Calculated properties

WC run on Fe2Sb2O7 (C2/m) (remark: not the ground state) finished: net moment = 0.7 μB per atom